Calculated properties

Pb-doped CaTiO3 perovskite (6 Pb replacing Ca per 8 f.u.), one quasi-random cell, stress-free, space group Pmm2
functional: r²SCAN+rVV10
remark: not checked against measurements; functionals give different forms of the perovskite cell
mean bond length of Pb: 2.585 Å
shortest bond of Pb: 2.411 Å
effective coordination number of Pb: 7.2
largest displacement of Pb from its ideal site: 0.59 Å
mean bond length of Ca: 2.502 Å
shortest bond of Ca: 2.394 Å